Computed values

- reaction Rh(EtCp)(cod)* → Rh(cod)* + (EtCp)* on Rh(100), cod: 1,5-cyclooctadiene: RPBE//rev-vdW-DF2 (remark: only an estimate, as no saddle converged) energy of the transition state relative to the gas-phase reactant 0.82 eV
- reaction Ti(CH3CH(CH3)O)4* → Ti(CH3CH(CH3)O)3(CH3C(CH3)O)* + H* on Si/Ti-terminated Ti5Si3(0001): optB88-vdW//rev-vdW-DF2 (remark: the same calculation in rev-vdW-DF2 missed its lab check; the program warned about an electronic state) activation barrier from the adsorbed reactant 0.63 eV, energy of the transition state relative to the gas-phase reactant -3.32 eV
- w-aluminium nitride, silver substitutional on aluminum (AgAl), charge -1, spin 1/2, about C3v symmetry, nucleus: N with 4 Al at 1.91 Å, 5.19 Å from the atom with the most spin: HSE06 hybrid DFT net p spin on the atom (in its PAW sphere) 0.018 electrons
- In-Zn-O in the amorphous phase (In:Zn at. ratio 2:1), H atom (of a hydroxyl; nearest O at 0.979 and 1.90 Å; its O has Zn at 1.96 Å (which has 4 O), In at 2.18 Å (6 O)) at interstitial H (charge +1; as a hydroxyl; nearest metals Zn at 2.4 Å, Zn at 2.5 Å, In at 2.6 Å, Zn at 2.6 Å and Zn at 3.0 Å): r2SCAN meta-GGA (remark: such values missed their lab check, which had only other elements; a learned potential made the glass) quadrupole coupling C_Q of ²H 0.251 MHz, field-gradient asymmetry η 0.04